Simulation summary

Within DFT-r2SCAN, HoCd (space group Pm-3m) is found to have an unscreened free-electron (Drude) plasma energy of 4.43 eV, an energy of the lowest-lying plasmon of 12.49 eV, a fraction of incident sunlight absorbed by an opaque specimen of 47 %, a visible transmittance T_vis at a film thickness of 10 nm of 30 % and a mean imaginary dielectric constant ε₂ due to interband transitions at wavelengths of 800 to 2500 nm of 15.
Within DFT-r2SCAN, Ca3ZnIn3Ge2 (space group P-62m) is found to have a mean Ca Bader volume of 14.7 Å3, a mean Zn Bader volume of 21.7 Å3, a mean In Bader volume of 27.4 Å3 and a mean Ge Bader volume of 32.2 Å3.